Computed values

Calculations on a neutral O monovacancy (V_O) (next to 1 Hf and 2 Mo) in Hf1 Mo1 O4 (Cmmm) (supercell size: 24 atoms) with LDA yield a density of states within about 0.4 eV of the Fermi level of 0.788 states/eV per atom, a net spin moment of the cell of 0.001 μB and a largest spin moment on one atom of 0.000 μB.

Calculations on Cd9SnSe8 (Cm) (middle pair) with r2SCAN yield an interaction energy of the pair (negative for attraction) of -0.373 eV.

With MS-PBEl, we obtain for a neutral interstitial C atom (C_i) in Mg4 Sb1 Sn1 (P4/mmm) (supercell size: 48 atoms) a density of states within about 0.4 eV of the Fermi level of 0.334 states/eV per atom.

Calculations on a (10-10)-oriented surface of As1 S2 Y3 (P-3m1) (film thickness 10.2 Å) with HSE06 yield a theoretical band gap of 0.0 eV.